DFT results

Calculations on MnV2TeO7 in P-1, No. 2 with r2SCAN+U yield an elastic constant C11 of 178 GPa, an elastic constant C12 of 56.9 GPa, an elastic constant C13 of 38.2 GPa, an elastic constant C22 of 141 GPa, an elastic constant C23 of 33.5 GPa and an elastic constant C33 of 80.0 GPa.